- α-quartz SiO2 (space group P3221), Ga on Si's site next to N on O's site, charge -1, spin 1/2, about C1 symmetry, nucleus: O with 2 Si at 1.61 to 1.63 Å, 2.68 Å from the atom with the most spin: DD-PBE0 on HSE06 geometries ¹⁷O Fermi contact term -6.23 MHz, uniaxial hyperfine constant b of the oxygen-17 nucleus (A∥ = a + 2b) -5.57 MHz, ¹⁷O NQCC -5.29 MHz, site spin magnetisation (Voronoi-cell integration) 0.029 electrons
- the gas-phase dissociative electron attachment e⁻ + TeOCl2 → TeOCl⁻ + Cl: r2SCAN-D4//ωB97X-D3(BJ) (remark: not checked against measurements; a ground state's spin is unsure) 0 K thermochemical limit for the reaction 0.61 eV
- Br_Mo defect 3.1 Å beneath the Si-terminated surface of tetragonal MoSi₂(112), Br moves off-site on relaxation: RPBE on rescaled rev-vdW-DF2 geometries (remark: the same calculation in rev-vdW-DF2 missed its lab check on pure metals; metastable, as a structure with a displaced host atom lies over 1 eV lower) Br-for-Mo substitutional energy with μ(Br) = E(HBr, gas) − ½E(H₂, gas) and μ(Mo) = E(solid Mo) per atom 6.64 eV
- Cu₂O(100) with 5.6×10¹⁴ cm⁻² bridging OH (copper native oxide model), reaction O-H* + HfCl4 → O-HfCl3* + HCl at a full inhibitor layer of aniline (bound by aniline + OH* → C6H6N* + H2O; 4.2 per nm²), less one molecule per cell,, 1.43 nm² periodic slab model: r2SCAN+rVV10 q_Bader of the reacting O atom at the transition state -1.23 e, q_Bader of the reacting H atom at the transition state 0.40 e, q_Bader of the reacting Hf atom at the transition state 2.48 e, q_Bader of the reacting Cl atom at the transition state -0.43 e